Simulation summary

β-Si3N4(0001) with 6.0 OH and 6.0 NH per nm², C atom (bonded to 2 H, C and Ga; one of 3 alike) of intact adsorbed GaEt3, coverage 0.67 per nm² by r²SCAN ΔSCF on r²SCAN+rVV10 geometries (remark: not checked against measurements; the surface is metastable, as it has a lower form) → C 1s core-level shift vs. C bonded to 2 H, C and Ga in gas-phase GaEt3 -0.88 eV, initial-state component of the C 1s BE shift referenced to C with 2 H, C and Ga neighbors in gaseous Ga(C2H5)3 -0.05 eV, final-state (screening) part of the C 1s shift (relative to C bonded to 2 H, C and Ga in gaseous GaEt3) -0.83 eV